Computed values

1. interstitial C at the coincident interface between θ-phase CuAl2(001) with Al termination and WC-prototype TaN(0001) with Ta termination, 1 solute per 1.08 nm², 3:15 surface unit cell match, twist angle 15°, TaN strain 0.1% and -3.7%: DFT (r2SCAN) (remark: not checked against measurements; an idealized interface, with no sites tried inside the TaN; the fracture surfaces are metastable; may depend strongly on the coverage; the host has moments that may be an artifact; the conductor would break within itself first) free-surface segregation energy from an interstitial site in bulk CuAl2 (negative if bound), solute on the CuAl2 fracture surface -0.82 eV